Relaxed structures from a DFT study of interstitial O near the interface of amorphous Al2O3 on amorphous SiO2

They can include metastable forms and reference structures, such as a clean host or a free molecule. Learned potentials proposed many of the starting structures, and made any amorphous part.

A periodic cell (Al52O149Si35), relaxed in r2SCAN:
236
Lattice="11 0 0 0 11 0 0 0 24.3453" pbc="T T T"
Al 2.357 8.31 0.086
Al 5.343 0.878 0.151
Al 2.461 2.757 0.15
O 2.827 6.191 0.204
Si 7.125 7.276 0.278
O 1.012 1.806 0.444
O 4.179 8.552 0.41
O 4.029 2.008 0.528
Si 8.896 5.015 0.465
Al 5.979 4.649 0.564
O 2.405 10.154 0.675
Al 0.897 0.058 0.827
Al 10.475 2.657 0.91
O 6.037 6.384 1.15
O 7.634 4.229 1.187
O 9.388 1.403 1.266
Al 9.831 7.632 1.283
O 8.067 8.155 1.315
O 9.575 5.894 1.698
O 1.771 7.831 1.71
Al 3.864 9.823 1.715
O 5.139 0.05 1.754
O 2.576 3.552 1.777
Al 2.321 6.155 1.919
O 5.392 3.957 2.055
Al 4.124 2.809 2.193
O 10.857 3.433 2.46
O 0.599 10.662 2.559
Al 8.451 1.154 2.656
O 10.47 8.35 2.698
Al 5.376 6.64 2.845
O 5.744 8.326 2.898
Al 7.366 8.952 2.899
O 7.48 10.7 2.889
Al 7.074 3.977 3.009
Al 1.229 8.977 2.989
O 7.015 2.149 3.092
Al 10.279 5.021 3.104
O 1.189 5.385 3.051
O 3.657 6.262 3.116
Al 1.473 3.515 3.212
Al 5.863 0.713 3.317
O 3.031 9.604 3.259
O 4.352 1.816 3.626
O 8.683 4.302 3.769
Al 0.23 0.662 3.946
O 6.274 5.482 3.881
O 9.578 1.311 4.03
O 1.498 1.858 3.991
O 8.308 8.234 4.181
O 2.794 3.822 4.395
Al 10.119 7.876 4.43
O 10.154 6.118 4.486
O 5.424 10.531 4.59
Al 2.953 5.544 4.662
O 0.89 8.426 4.66
Al 3.771 9.967 4.823
Al 3.097 2.107 4.96
Al 9.454 2.256 5.519
Al 9.095 5.031 5.51
O 0.119 10.767 5.501
O 2.927 0.369 5.567
O 10.741 3.464 5.6
O 4.332 5.407 5.747
Al 6.131 5.8 5.711
O 3.399 8.583 5.845
O 7.859 6.209 5.883
O 1.989 6.297 5.914
Al 7.764 8.005 5.926
O 6.537 1.474 6.03
Al 6.378 10.789 6.094
O 8.386 3.462 6.191
Al 1.694 8.086 6.206
O 7.842 9.827 6.19
O 5.972 7.537 6.302
O 9.763 8.285 6.255
Al 1.511 0.091 6.56
Al 9.559 10.231 6.551
O 9.43 1.066 6.806
O 3.425 2.722 6.782
O 6.117 4.312 6.788
Al 6.993 2.805 6.991
Al 4.407 4.193 7.074
O 9.968 5.515 7.091
O 5.364 9.88 7.147
Al 4.537 8.212 7.183
Al 10.795 4.001 7.286
O 1.647 9.646 7.472
O 1.093 1.382 7.681
O 1.487 4.274 7.678
Al 10.163 7.173 7.744
O 0.92 7.385 7.739
Al 2.02 5.991 7.789
O 3.73 6.691 7.965
Al 2.208 2.715 8.167
O 9.783 10.247 8.334
Al 10.369 1.079 8.393
O 10.101 2.922 8.541
O 8.583 7.775 8.532
O 6.659 2.642 8.693
O 3.949 9.053 8.8
O 4.378 4.307 8.857
Al 5.51 10.056 8.896
O 7.148 10.919 8.925
Al 2.285 9.534 9.128
Al 8.246 9.503 9.293
O 8.002 4.692 9.443
O 4.838 0.62 9.473
O 10.384 6.38 9.517
Al 6.184 4.2 9.57
Al 4.073 6 9.618
O 2.148 5.727 9.702
Al 8.598 6.345 9.669
O 6.463 8.754 9.764
O 1.848 2.835 9.928
Al 9.062 3.35 9.899
O 2.308 0.045 10.024
Al 6.506 1.361 9.997
O 5.876 5.941 9.993
O 10.754 0.908 10.232
O 1.857 8.307 10.424
O 8.361 1.747 10.457
Al 0.635 6.932 10.66
Al 1.908 4.371 10.877
O 8.813 10.101 10.857
Al 4.017 0.182 10.98
Al 1.469 1.367 10.951
O 6.044 3.084 11.027
O 4.163 7.191 10.993
Al 6.121 7.472 11.003
Si 9.369 0.566 11.106
O 9.961 4.05 11.214
O 8.06 7.053 11.186
O 5.856 0.441 11.602
Si 3.092 8.257 11.598
O 10.569 7.867 11.708
O 3.81 9.64 11.741
O 3.354 4.156 11.758
O 3.084 1.25 12.024
O 1.143 5.67 11.989
O 0.797 2.112 12.419
Si 9.205 7.379 12.372
O 7.712 4.32 12.546
Si 6.436 3.37 12.603
O 6.096 8.067 12.643
O 9.546 0.899 12.662
Si 9.314 4.426 12.658
O 2.375 7.732 12.947
O 9.512 5.955 13.094
Si 6.117 0.552 13.211
Si 3.68 4.124 13.329
Si 10.552 1.94 13.42
O 6.836 2.001 13.373
O 5.294 4.171 13.423
Si 1.738 6.319 13.427
O 8.594 8.393 13.443
Si 3.241 1.252 13.658
O 9.893 3.388 13.74
Si 7.03 8.705 13.77
O 6.928 10.329 13.848
O 4.692 0.629 13.971
O 2.909 5.375 14.017
O 3.16 2.8 14.117
O 2.183 0.31 14.421
O 0.623 6.535 14.556
O 10.84 1.308 14.871
O 6.699 8.034 15.199
Si 1.061 0.53 15.565
Si 0.004 6.526 16.052
O 0.587 10.141 16.2
O 9.858 5.408 16.341
O 10.329 7.955 16.416
O 1.683 1.404 16.744
Si 6.81 7.926 16.796
O 1.228 6.257 17.058
O 7.812 6.741 17.262
O 5.413 7.339 17.349
Si 10.755 9.263 17.263
O 7.139 9.456 17.303
O 8.159 1.236 17.532
Si 8.838 5.549 17.613
O 1.662 3.758 17.703
O 8.179 4.052 17.868
O 9.526 10.071 17.911
O 3.176 8.313 18.005
Si 8.026 10.641 18.014
Si 1.803 2.218 18.101
Si 1.847 5.279 18.17
O 3.415 5.682 18.247
Si 4.204 7.104 18.348
Si 7.999 2.56 18.52
O 0.646 8.832 18.538
O 3.258 1.938 18.761
O 9.663 6.128 18.899
Si 2.147 8.939 19.076
O 0.717 1.701 19.214
O 6.521 2.303 19.185
O 2.525 10.473 19.319
O 7.354 10.804 19.497
O 1.059 5.397 19.59
O 9.046 2.451 19.777
Si 3.308 0.762 19.874
O 4.681 7.185 19.91
O 4.832 0.375 20.103
Si 6.338 0.942 20.077
Si 10.602 5.806 20.191
O 2.306 8.064 20.428
Si 0.801 1.394 20.822
O 9.72 4.707 20.973
Si 3.617 7.414 21.117
O 2.408 1.272 21.158
Si 9.544 3.145 21.167
O 0.046 0.077 21.361
O 10.888 6.859 21.357
O 6.605 1.259 21.611
O 0.017 2.589 21.578
O 3.302 6.062 21.933
O 4.264 8.485 22.135
O 9.874 8.979 22.169
O 8.466 2.884 22.35
Si 10.942 7.838 22.632
Si 10.12 10.51 22.586
O 8.729 0.31 22.745
Si 7.675 1.528 22.773
O 1.465 8.269 22.976
O 2.447 3.917 23.258
Si 3.382 5.22 23.308
Si 5.049 9.013 23.407
O 5.151 10.583 23.398
O 6.472 8.238 23.544
O 4.918 4.766 23.594
O 8.013 6.092 23.921
O 10.822 10.435 24.024
O 6.812 1.721 24.129
O 10.405 7.295 24.064
O 9.982 4.013 24.262

A periodic cell (Al52O149Si35, charge +1, net moment 1 μB), relaxed in r2SCAN:
236
Lattice="11 0 0 0 11 0 0 0 24.3453" pbc="T T T"
Al 2.444 8.447 0.001
Al 5.446 0.995 0.126
Al 2.587 2.902 0.121
O 2.954 6.353 0.161
Si 7.209 7.399 0.224
O 4.25 8.716 0.344
O 1.123 1.966 0.362
Si 9.006 5.161 0.395
O 4.142 2.125 0.491
Al 6.107 4.779 0.555
O 2.434 10.321 0.559
Al 0.93 0.236 0.746
Al 10.616 2.837 0.847
O 7.768 4.341 1.135
O 9.532 1.577 1.199
O 6.172 6.511 1.169
Al 9.94 7.776 1.183
O 8.178 8.307 1.213
O 9.647 6.053 1.641
Al 3.895 10.049 1.561
O 5.227 0.198 1.749
O 1.946 8.023 1.668
O 2.743 3.67 1.773
Al 2.501 6.359 1.884
O 5.554 4.039 2.039
Al 4.274 2.899 2.159
O 0.056 3.607 2.388
O 0.692 10.905 2.51
Al 8.577 1.251 2.555
O 10.61 8.523 2.565
Al 7.517 9.075 2.798
Al 1.332 9.223 2.844
O 7.575 10.818 2.801
Al 5.557 6.767 2.889
O 5.918 8.449 2.938
Al 7.238 4.069 2.966
Al 10.406 5.167 2.986
O 1.377 5.583 3.02
O 3.816 6.452 3.116
O 3.119 9.94 3.124
O 7.167 2.241 3.157
Al 1.651 3.722 3.191
Al 6.006 0.82 3.299
O 4.468 1.961 3.644
O 8.857 4.374 3.679
Al 0.376 0.873 3.945
O 6.445 5.537 3.9
O 9.662 1.355 3.961
O 1.647 2.082 4.019
O 8.506 8.372 4.055
Al 10.302 7.992 4.304
O 10.294 6.248 4.361
O 2.925 4.102 4.454
O 1.015 8.663 4.508
Al 3.014 5.84 4.646
Al 3.888 10.294 4.653
O 5.581 10.813 4.744
Al 3.219 2.335 5.002
Al 9.332 2.359 5.37
O 10.681 3.488 5.432
Al 9.346 5.061 5.366
O 3.589 8.73 5.4
O 0.267 10.926 5.501
O 3.031 0.533 5.606
Al 6.423 5.821 5.679
Al 8.005 8.168 5.748
O 4.385 6.017 5.869
O 1.894 6.625 5.908
O 6.289 7.614 5.853
Al 1.945 8.393 5.95
O 8.231 3.58 6.017
O 8.21 6.295 6.089
O 9.882 8.361 6.17
O 7.922 9.965 6.193
Al 9.672 10.42 6.423
Al 6.357 10.797 6.393
Al 4.714 7.952 6.489
Al 1.628 0.204 6.615
O 9.454 1.238 6.705
O 3.522 2.967 6.702
O 10.542 5.502 6.838
O 6.458 1.454 6.9
O 5.965 4.489 6.851
Al 10.999 3.809 7.107
Al 4.216 4.62 7.149
Al 7.014 3.071 7.169
O 5.381 9.524 7.233
O 1.862 9.582 7.355
Al 1.397 6.003 7.501
Al 9.735 6.917 7.596
O 1.192 1.552 7.66
O 1.579 4.271 7.66
O 3.552 7.632 7.898
O 3.22 6.229 8.208
O 10.004 10.475 8.18
Al 10.433 1.284 8.341
Al 2.495 2.87 8.302
O 10.065 3.084 8.406
O 0.384 7.114 8.458
O 8.61 8.126 8.454
O 8.803 5.686 8.738
O 7.287 3.461 8.909
O 3.981 3.987 8.922
Al 5.718 9.23 8.945
O 5.378 1.664 9.086
Al 2.523 9.365 9.059
Al 8.731 9.739 9.153
O 7.031 10.371 9.236
Al 8.92 4.033 9.382
Al 7.771 6.91 9.408
O 6.146 7.608 9.494
O 4.208 9.639 9.637
Al 5.651 3.537 9.72
O 1.854 2.723 9.963
O 2.206 10.867 9.966
O 10.726 1.018 10.153
Al 0.69 6.904 10.217
Al 6.549 0.885 10.269
Al 3.587 5.275 10.35
O 1.691 5.423 10.266
O 1.936 8.194 10.319
O 5.478 5.165 10.463
O 8.203 1.317 10.637
Al 1.452 1.228 10.829
O 9.248 9.907 10.778
O 9.652 4.102 10.953
Si 9.481 0.451 11.118
O 7.759 6.667 11.122
O 10.276 7.257 11.107
Al 3.757 10.602 11.104
O 5.814 2.551 11.172
Al 5.829 6.789 11.228
O 3.963 6.871 11.171
Al 1.391 3.915 11.339
O 5.555 0.015 11.552
Si 2.862 7.947 11.724
O 3.21 4.104 11.779
O 2.929 0.925 12.018
Si 9.049 7.059 12.116
O 0.787 2.304 12.198
O 3.44 9.31 12.226
O 7.489 4.081 12.414
Si 9.092 4.294 12.469
O 9.907 0.656 12.655
Si 6.323 3.04 12.655
O 0.769 4.827 12.702
O 1.844 7.222 12.712
O 5.988 7.647 12.741
O 9.27 5.776 13.058
O 8.555 8.247 13.072
Si 5.947 0.236 13.181
O 6.767 1.633 13.331
Si 10.621 1.959 13.321
Si 3.582 3.973 13.387
O 9.624 3.188 13.486
O 5.189 3.853 13.474
Si 3.117 1.032 13.648
Si 1.498 5.904 13.616
Si 7.044 8.401 13.689
O 6.789 10.011 13.719
O 4.573 0.439 13.981
O 2.984 2.604 14.019
O 2.924 5.25 14.136
O 2.068 0.139 14.469
O 0.028 1.609 14.827
O 0.552 6.45 14.774
O 7.016 7.875 15.211
Si 1.002 0.591 15.606
Si 10.912 6.543 16.235
O 0.233 10.335 16.214
O 9.749 5.437 16.465
O 10.261 8 16.515
O 1.759 1.353 16.785
Si 6.838 7.919 16.813
O 5.357 7.37 17.172
O 1.119 6.308 17.268
Si 10.647 9.336 17.337
O 7.075 9.482 17.3
O 7.747 6.777 17.518
O 8.132 1.233 17.636
O 1.735 3.774 17.657
Si 8.778 5.563 17.764
O 3.176 8.383 17.923
O 8.123 4.067 17.986
Si 1.856 2.242 18.107
O 9.42 10.015 18.116
Si 7.941 10.634 18.104
Si 1.858 5.272 18.237
O 3.408 5.747 18.26
Si 4.206 7.171 18.257
O 0.677 8.969 18.514
Si 7.976 2.568 18.616
O 3.297 1.985 18.808
O 9.696 6.114 18.993
Si 2.184 9.008 19.028
O 0.742 1.762 19.212
O 6.5 2.324 19.274
O 2.585 10.524 19.321
O 7.259 10.798 19.579
O 1.09 5.255 19.676
O 4.758 7.311 19.798
Si 3.319 0.814 19.927
O 9.041 2.488 19.865
Si 6.319 0.983 20.186
O 4.816 0.438 20.274
Si 10.66 5.783 20.253
O 2.369 8.099 20.359
Si 0.807 1.445 20.818
Si 3.724 7.526 21.033
O 9.74 4.761 21.094
O 2.396 1.309 21.192
Si 9.581 3.192 21.234
O 0.028 0.129 21.326
O 0.014 6.899 21.332
O 0.063 2.64 21.603
O 6.643 1.364 21.699
O 3.463 6.188 21.892
O 4.349 8.631 22.042
O 9.93 9.003 22.162
O 8.56 2.916 22.458
Si 0.05 7.899 22.579
Si 10.145 10.542 22.563
O 8.734 0.296 22.745
Si 7.755 1.566 22.832
O 1.554 8.4 22.898
O 2.571 4.071 23.243
Si 3.515 5.364 23.275
Si 5.124 9.136 23.33
O 5.227 10.705 23.382
O 6.526 8.331 23.488
O 5.042 4.904 23.596
O 8.089 6.216 23.862
O 10.564 7.327 24.018
O 10.85 10.511 24.008
O 6.954 1.77 24.224
O 10.124 4.191 24.21

A periodic cell (Al52O149Si35, charge +1, net moment 1 μB), relaxed in r2SCAN:
236
Lattice="11 0 0 0 11 0 0 0 24.3453" pbc="T T T"
Al 2.393 8.375 0.035
Al 5.368 0.987 0.139
Al 2.511 2.901 0.146
O 2.878 6.318 0.186
Si 7.153 7.408 0.235
O 1.064 1.939 0.377
Si 8.939 5.151 0.396
O 4.202 8.671 0.352
O 4.072 2.131 0.52
Al 6.027 4.794 0.55
O 2.389 10.265 0.562
Al 0.895 0.192 0.726
Al 10.542 2.812 0.83
O 7.685 4.344 1.123
O 9.447 1.558 1.169
O 6.093 6.523 1.158
Al 9.88 7.756 1.228
O 8.115 8.294 1.25
O 9.596 6.025 1.639
Al 3.844 10.007 1.568
O 1.861 7.958 1.693
O 5.156 0.175 1.753
O 2.654 3.701 1.788
Al 2.41 6.285 1.922
O 5.468 4.061 2.034
Al 4.189 2.925 2.177
O 10.973 3.592 2.367
Al 8.504 1.267 2.543
O 0.636 10.837 2.479
O 10.531 8.527 2.607
Al 7.434 9.087 2.815
O 7.504 10.831 2.801
Al 5.45 6.769 2.876
O 5.833 8.449 2.946
Al 1.275 9.161 2.88
Al 7.144 4.082 2.96
Al 10.334 5.143 3.008
O 7.087 2.253 3.127
O 1.292 5.543 3.105
O 3.723 6.412 3.146
O 3.064 9.875 3.131
Al 1.539 3.67 3.23
Al 5.941 0.824 3.29
O 4.421 1.957 3.638
O 8.77 4.353 3.676
Al 0.314 0.826 3.885
O 9.628 1.385 3.918
O 1.624 1.983 3.922
O 6.345 5.563 3.885
O 8.41 8.458 4.114
O 10.116 6.302 4.286
Al 10.213 8.026 4.343
O 2.838 4.016 4.471
O 0.979 8.579 4.554
Al 3.839 10.249 4.647
Al 2.915 5.764 4.686
O 5.524 10.813 4.746
Al 3.146 2.267 4.962
Al 9.443 2.454 5.312
O 10.863 3.48 5.334
Al 9.103 5.217 5.319
O 0.19 10.901 5.446
O 3.53 8.75 5.483
O 2.978 0.507 5.577
Al 6.213 5.894 5.675
O 4.331 5.797 5.836
Al 7.853 8.178 5.783
O 8.353 3.636 6.03
O 7.937 6.359 5.967
O 1.94 6.545 6.042
O 6.069 7.687 6.022
Al 1.892 8.315 6.033
O 9.822 8.374 6.202
O 7.858 9.973 6.262
Al 9.606 10.47 6.405
Al 6.329 10.877 6.372
Al 1.561 0.151 6.559
O 9.443 1.302 6.65
O 3.481 2.892 6.742
O 10.232 5.606 6.682
O 6.513 1.51 6.845
Al 4.575 8.18 6.751
Al 10.994 4.116 6.942
O 6.052 4.431 6.859
Al 4.323 4.444 7.013
Al 7.15 3.073 7.141
O 1.749 9.601 7.362
O 5.351 9.711 7.363
O 1.183 1.514 7.598
O 1.539 4.418 7.618
Al 9.951 7.041 7.622
Al 2.148 6.135 7.856
O 3.297 7.734 7.967
Al 2.263 2.879 8.114
O 10.005 10.576 8.148
Al 10.454 1.377 8.24
O 10.214 3.19 8.293
O 0.581 7.031 8.448
O 3.705 5.133 8.534
O 8.784 8.187 8.546
O 8.895 5.752 8.78
O 7.502 3.41 8.928
Al 2.637 9.28 8.99
Al 5.826 9.316 9.022
O 5.295 1.387 9.13
O 4.846 2.646 9.066
Al 8.844 9.806 9.192
Al 9.133 4.107 9.319
Al 7.905 6.983 9.446
O 7.136 10.435 9.358
O 6.269 7.676 9.513
O 4.307 9.565 9.748
O 2.01 2.807 9.866
O 2.347 10.876 9.916
Al 6.118 3.704 9.96
O 10.848 1.105 10.082
Al 0.74 6.976 10.231
O 1.809 5.539 10.255
Al 3.687 5.385 10.358
O 1.966 8.266 10.396
Al 6.716 0.878 10.454
O 5.563 5.226 10.496
Al 1.598 1.275 10.721
O 8.362 1.332 10.75
O 9.444 9.945 10.788
O 9.777 4.148 10.927
Si 9.688 0.487 11.116
O 10.323 7.3 11.122
Al 3.816 10.592 11.117
O 6.087 2.522 11.23
O 7.818 6.705 11.165
Al 5.911 6.91 11.237
O 4.048 6.955 11.186
Al 1.517 3.971 11.28
O 5.66 0.018 11.651
O 3.342 4.142 11.723
Si 2.914 8.008 11.768
O 3.052 0.97 11.984
O 0.942 2.371 12.11
Si 9.117 7.095 12.152
O 3.49 9.362 12.303
O 7.624 4.096 12.444
Si 9.236 4.326 12.449
O 10.173 0.661 12.639
O 0.893 4.865 12.655
Si 6.499 3.021 12.751
O 1.937 7.261 12.782
O 6.047 7.717 12.768
O 9.386 5.8 13.064
O 8.615 8.264 13.129
Si 6.029 0.237 13.284
Si 10.818 2.01 13.278
Si 3.693 3.983 13.346
O 6.89 1.618 13.448
O 9.77 3.197 13.432
O 5.3 3.836 13.455
Si 3.194 1.052 13.623
Si 1.603 5.908 13.627
Si 7.106 8.41 13.757
O 6.859 10.019 13.849
O 4.642 0.488 14.036
O 3.063 2.631 13.973
O 3.049 5.258 14.1
O 2.135 0.152 14.421
O 0.203 1.717 14.801
O 0.648 6.354 14.814
O 7.045 7.821 15.251
Si 1.084 0.609 15.576
O 0.235 10.38 16.135
Si 10.951 6.521 16.245
O 10.328 8.005 16.436
O 9.762 5.443 16.469
O 1.861 1.308 16.78
Si 6.843 7.882 16.855
O 5.376 7.295 17.209
O 1.109 6.292 17.332
Si 10.668 9.356 17.256
O 7.047 9.456 17.315
O 8.121 1.218 17.609
O 7.783 6.772 17.563
O 1.7 3.737 17.651
Si 8.804 5.545 17.784
O 3.168 8.298 17.892
O 8.143 4.047 17.98
O 9.417 10.001 18.024
Si 1.87 2.209 18.105
Si 7.939 10.619 18.083
Si 1.847 5.222 18.268
O 3.406 5.673 18.27
Si 4.198 7.101 18.271
O 0.693 9.011 18.441
Si 7.978 2.545 18.605
O 3.293 2.001 18.851
O 9.725 6.075 19.016
Si 2.193 8.987 18.973
O 0.736 1.688 19.168
O 2.652 10.496 19.211
O 6.498 2.305 19.255
O 7.283 10.79 19.568
O 1.093 5.188 19.713
O 4.709 7.266 19.819
Si 3.324 0.771 19.909
O 9.039 2.441 19.853
Si 6.322 0.965 20.172
O 4.824 0.406 20.251
Si 10.661 5.719 20.293
O 2.33 8.113 20.335
Si 0.778 1.379 20.779
Si 3.662 7.515 21.042
O 9.704 4.7 21.099
O 2.357 1.181 21.169
Si 9.584 3.125 21.232
O 10.914 0.111 21.262
O 0.014 6.811 21.395
O 0.091 2.614 21.554
O 6.62 1.354 21.685
O 3.37 6.186 21.904
O 4.317 8.611 22.037
O 9.924 8.95 22.121
O 8.6 2.795 22.469
Si 10.086 10.495 22.526
Si 0.03 7.862 22.602
O 8.639 0.174 22.747
Si 7.72 1.492 22.841
O 1.54 8.353 22.907
O 2.503 4.049 23.247
Si 3.437 5.35 23.281
Si 5.062 9.129 23.339
O 5.122 10.702 23.39
O 6.486 8.362 23.506
O 4.971 4.902 23.582
O 8.038 6.23 23.87
O 10.831 10.517 23.944
O 10.522 7.357 24.056
O 6.893 1.723 24.212
O 10.047 4.176 24.198

A periodic cell (Al52O149Si35, charge -2), relaxed in r2SCAN:
236
Lattice="11 0 0 0 11 0 0 0 24.3453" pbc="T T T"
Al 2.423 2.789 0.095
Si 7.12 7.322 0.145
Al 2.349 8.248 0.131
Al 5.187 0.863 0.157
O 2.787 6.173 0.179
O 4.18 8.481 0.308
O 1.006 1.789 0.413
Si 8.86 5.04 0.366
Al 5.892 4.654 0.483
O 3.921 2.014 0.578
Al 10.447 2.678 0.802
O 2.426 10.035 0.786
Al 0.988 0.04 0.875
O 5.972 6.434 0.918
O 9.242 1.504 1.038
O 7.566 4.229 0.984
Al 9.792 7.607 1.304
O 8.028 8.156 1.259
O 2.504 3.749 1.611
O 9.471 5.873 1.665
O 5.1 10.962 1.694
O 1.81 7.761 1.77
Al 4.025 9.568 1.822
Al 2.324 6.056 1.947
O 5.345 3.925 1.961
Al 3.974 2.951 2.303
O 10.858 3.437 2.324
Al 8.369 1.181 2.457
O 0.65 10.724 2.628
Al 5.455 6.669 2.679
O 5.606 8.442 2.668
O 10.428 8.405 2.674
O 7.417 10.726 2.737
Al 7.303 8.994 2.806
Al 7.044 4.027 2.876
O 1.077 5.395 3.021
Al 1.247 8.99 2.976
O 6.944 2.145 3.08
Al 1.442 3.615 3.096
Al 10.206 4.988 3.062
O 3.771 6.196 3.069
Al 5.787 0.703 3.207
O 3.081 9.511 3.326
O 4.242 1.676 3.501
O 6.547 5.622 3.46
O 8.716 4.005 3.566
O 9.522 1.383 3.783
Al 0.155 0.785 3.96
O 1.384 2.041 3.996
O 3.071 3.747 3.983
O 8.178 8.367 4.162
O 9.956 6.147 4.384
Al 10.007 7.921 4.415
O 0.849 8.397 4.621
Al 3.534 5.298 4.654
O 5.413 10.719 4.675
Al 3.007 2.017 4.844
Al 8.997 2.71 4.899
Al 3.754 10.01 4.895
O 2.69 0.298 5.471
O 10.901 0.042 5.571
O 10.39 3.616 5.555
Al 9.009 5.231 5.595
O 4.887 4.87 5.679
O 2.431 6.065 5.745
O 7.903 3.82 5.885
O 7.75 6.378 5.928
Al 1.839 7.737 5.879
O 3.383 8.611 5.913
Al 7.736 8.182 5.965
O 8.476 1.479 6.206
O 9.645 8.232 6.196
O 7.708 10.023 6.223
Al 6.233 0.107 6.257
Al 6.183 5.843 6.443
O 3.268 2.681 6.478
Al 9.264 10.887 6.464
O 5.862 1.904 6.619
O 5.94 7.627 6.644
Al 1.364 0.085 6.651
Al 4.76 3.513 6.988
Al 7.391 2.664 7.082
Al 10.703 4.018 7.238
O 9.85 5.556 7.177
O 5.22 10.064 7.181
Al 4.451 8.328 7.342
O 1.023 7.238 7.376
O 1.363 4.301 7.608
Al 10.249 7.27 7.638
O 1.23 1.517 7.714
O 6.199 4.492 7.663
Al 2.173 5.879 7.678
O 1.519 9.774 7.718
O 3.789 6.685 7.989
O 9.843 10.914 8.081
Al 2.379 2.927 8.154
O 10.03 2.881 8.477
O 3.884 3.931 8.554
O 8.696 7.936 8.589
Al 10.754 1.241 8.667
O 7.311 2.639 8.858
O 3.956 9.12 8.937
Al 5.488 10.126 8.938
O 7.158 10.894 8.953
Al 2.314 9.648 9.225
Al 6.477 4.275 9.444
O 10.565 6.557 9.45
O 8.18 4.856 9.528
Al 8.049 9.425 9.458
O 4.918 0.725 9.553
Al 4.013 5.958 9.617
O 2.177 5.721 9.688
Al 8.815 6.476 9.669
O 6.397 8.718 9.829
Al 8.945 3.253 9.855
O 1.727 2.868 9.958
O 5.755 5.786 10.043
Al 6.64 1.315 10.069
O 2.396 0.12 10.173
O 10.892 0.885 10.415
O 1.892 8.369 10.492
O 8.445 1.645 10.704
Al 0.692 7.022 10.702
O 8.95 10.024 10.834
O 6.117 3.063 10.919
Al 1.854 4.39 10.86
Al 4.084 0.21 11.039
O 4.158 7.179 11.015
Al 6.078 7.398 11.011
Al 1.587 1.448 11.075
Si 9.482 0.47 11.21
O 9.977 3.934 11.16
O 8.111 7.075 11.174
Si 3.142 8.288 11.638
O 5.918 0.394 11.664
O 3.286 4.111 11.767
O 10.605 7.862 11.791
O 3.864 9.664 11.835
O 1.163 5.704 11.99
O 3.214 1.312 12.122
Si 9.239 7.332 12.396
Si 6.452 3.351 12.514
O 7.713 4.316 12.479
O 0.893 2.138 12.557
Si 9.322 4.354 12.581
O 6.121 7.984 12.663
O 9.732 0.71 12.787
O 2.414 7.743 12.99
O 9.55 5.872 13.051
Si 6.174 0.532 13.259
Si 3.686 4.113 13.313
O 5.303 4.16 13.322
O 6.86 2.01 13.354
Si 1.761 6.327 13.427
Si 10.606 1.907 13.481
O 8.612 8.302 13.505
Si 3.335 1.274 13.749
O 9.82 3.306 13.704
Si 7.045 8.646 13.773
O 6.975 10.281 13.872
O 2.93 5.372 14.014
O 4.777 0.628 14.079
O 3.247 2.822 14.214
O 2.254 0.331 14.49
O 0.641 6.506 14.574
O 10.92 1.405 14.987
O 6.693 8.001 15.218
Si 1.112 0.537 15.611
Si 10.986 6.502 16.048
O 0.572 10.128 16.155
O 9.825 5.399 16.358
O 10.32 7.936 16.409
Si 6.787 7.898 16.806
O 1.753 1.302 16.858
O 1.177 6.221 17.092
Si 10.743 9.262 17.225
O 7.795 6.731 17.319
O 5.383 7.292 17.329
O 7.101 9.432 17.325
O 8.137 1.224 17.549
Si 8.826 5.536 17.647
O 1.612 3.708 17.727
O 8.169 4.035 17.906
O 9.502 10.06 17.865
O 3.144 8.281 17.966
Si 8.002 10.62 18.011
Si 1.8 2.184 18.174
Si 1.806 5.236 18.187
O 3.376 5.639 18.222
Si 4.163 7.064 18.317
O 0.634 8.868 18.511
Si 7.991 2.539 18.555
O 3.248 1.971 18.872
O 9.656 6.098 18.938
Si 2.139 8.94 19.043
O 6.516 2.277 19.222
O 0.708 1.658 19.274
O 2.557 10.463 19.292
O 7.351 10.774 19.501
O 1.04 5.35 19.62
O 9.039 2.421 19.808
Si 3.308 0.738 19.926
O 4.638 7.143 19.871
O 4.834 0.351 20.125
Si 6.345 0.907 20.109
Si 10.588 5.766 20.239
O 2.275 8.061 20.39
Si 0.784 1.347 20.885
O 9.696 4.663 21.006
Si 3.588 7.414 21.087
O 2.39 1.192 21.215
Si 9.522 3.098 21.219
O 0.014 0.042 21.418
O 10.882 6.821 21.4
O 6.632 1.194 21.633
O 0.003 2.554 21.621
O 3.242 6.079 21.9
O 4.298 8.496 22.029
O 9.888 8.942 22.241
O 8.448 2.809 22.392
Si 10.975 7.808 22.68
Si 10.119 10.473 22.674
O 8.705 0.234 22.809
Si 7.651 1.456 22.85
O 1.5 8.258 22.974
O 2.384 3.909 23.155
Si 3.315 5.213 23.266
Si 5.011 9.047 23.338
O 4.994 10.621 23.327
O 4.846 4.722 23.497
O 6.494 8.364 23.458
O 8.065 6.179 23.802
O 6.707 1.642 24.142
O 10.483 7.277 24.124
O 10.859 10.428 24.09
O 9.985 4.073 24.166
